{"formula": "CV2", "sg": "P-3m1", "case": "Ru substituting for V, 1 in 18", "xc": "GGA-PBEsol", "substitutional energy [eV]": 0.77}
{"formula": "RbZn2BO3Br2", "sg": "R32", "case": "S substituting for Br, 1 in 8", "xc": "GGA-PBEsol", "substitutional energy [eV]": 2.82}
{"formula": "Pd3Sn2S2", "sg": "I213", "case": "Bi substituting for Sn, 1 in 8", "xc": "PET-OMat-S (machine-learned potential)", "substitutional energy [eV]": 0.31}
{"formula": "AsP3", "sg": "No. 8", "case": "Sb substituting for As (Sb_As), 1 out of 12", "xc": "SevenNet-l3i5+D3(BJ) (machine-learned potential)", "substitutional energy [eV]": -0.01}
{"formula": "Cs2Li2HfSe4", "sg": "No. 21", "case": "Sr substituting for Cs (Sr_Cs), 1 out of 8", "xc": "MACE-MPA-0 (machine-learned potential)", "substitutional energy [eV]": 0.13}
{"formula": "Bi2SSeI2", "case": "Cl substituting for I (Cl_I) (site 2 of 2) in a sheet, 1 out of 12", "xc": "r2SCAN+D3(BJ)", "remark": "doubtful: it includes the strain energy of another functional's geometry", "substitutional energy [eV]": -0.52}
{"formula": "Au4Cu5", "sg": "No. 139", "case": "Pt substituting for Cu (Pt_Cu) (next to 6 Au and 6 Cu), 1 out of 15", "xc": "r²SCAN", "remark": "doubtful: it includes the strain energy of another functional's geometry", "substitutional energy [eV]": -0.13}
{"formula": "chalcopyrite AgAlSe2", "case": "P substituting for Al (P_Al), 1 out of 8", "xc": "r²SCAN", "substitutional energy [eV]": 3.99}
{"formula": "Zr4V2C3N3", "sg": "No. 156", "case": "Mo substituting for vanadium (Mo_V) (next to 6 N), 1 out of 6", "xc": "GGA-PBEsol", "substitutional energy [eV]": 1.16}
{"formula": "Rb2N3I", "sg": "No. 127", "case": "As substituting for N (As_N) (5-fold site), 1 out of 12", "xc": "GGA-PBEsol", "substitutional energy [eV]": 1.39}
{"formula": "YPd3Ga4", "sg": "No. 123", "case": "Si substituting for Ga (Si_Ga), 1 out of 16", "xc": "MACE-MPA-0 (machine-learned potential)", "substitutional energy [eV]": 0.04}
{"formula": "alpha-P3N5", "sg": "No. 15", "case": "As substituting for N (As_N) (site 2 of 3), 1 out of 20", "xc": "MACE-MPA-0 (machine-learned potential)", "substitutional energy [eV]": 3.29}
{"formula": "La2Pt3AgSn4", "sg": "No. 115", "case": "Bi substituting for Sn (Bi_Sn) (site 2 of 3), 1 out of 16", "xc": "HSE", "substitutional energy [eV]": 0.92}
{"formula": "Y3Zn4Al7", "sg": "No. 12", "case": "Hg substituting for Zn (Hg_Zn) (9-fold site), 1 out of 12", "xc": "r²SCAN", "substitutional energy [eV]": 0.31}
{"formula": "Pd3In", "sg": "No. 221", "case": "W substituting for In (W_In), 1 out of 8", "xc": "MACE-MPA-0 (machine-learned potential)", "substitutional energy [eV]": 0.72}
{"formula": "WSe6ICl6", "sg": "P-1", "case": "P substituting for Se (site 3 of 3), 1 in 12", "xc": "SOGGA", "remark": "doubtful: it includes the strain energy of another functional's geometry", "substitutional energy [eV]": 0.57}
{"formula": "Au7Al5", "sg": "No. 12", "case": "Hg substituting for Al (Hg_Al) (12-fold site), 1 out of 15", "xc": "r2SCAN+D3(BJ)-ATM", "substitutional energy [eV]": 1.22}
{"formula": "Sr2MgAu4Si3", "sg": "No. 115", "case": "Ge substituting for Si (Ge_Si) (4-fold site), 1 out of 12", "xc": "HSE", "substitutional energy [eV]": -0.21}
{"formula": "Ba4SbBiO", "sg": "No. 107", "case": "S substituting for Sb (S_Sb), 1 out of 5", "xc": "r2SCAN+D4", "remark": "doubtful: it includes the strain energy of another functional's geometry", "substitutional energy [eV]": -0.70}
{"formula": "perovskite RbCaH3", "case": "Ag substituting for Ca (Ag_Ca), 1 out of 8", "xc": "GGA-PBEsol", "substitutional energy [eV]": 3.54}
{"formula": "PtN2", "sg": "Pa-3", "case": "Mn substituting for Pt, 1 in 16", "xc": "r²SCAN", "substitutional energy [eV]": -1.34}
{"formula": "RhTe6Br3", "sg": "No. 167", "case": "Se substituting for Br (Se_Br), 1 out of 12", "xc": "rVV10", "substitutional energy [eV]": 1.58}
{"formula": "Sc5Al3", "sg": "C2/m", "case": "Ge substituting for Al (next to 12 Sc), 1 in 12", "xc": "SG4", "remark": "doubtful: it includes the strain energy of another functional's geometry", "substitutional energy [eV]": -0.84}
{"formula": "Ba2ZnBi2", "sg": "No. 36", "case": "Sn substituting for Bi (Sn_Bi) (8-fold site), 1 out of 12", "xc": "HSE", "substitutional energy [eV]": 1.27}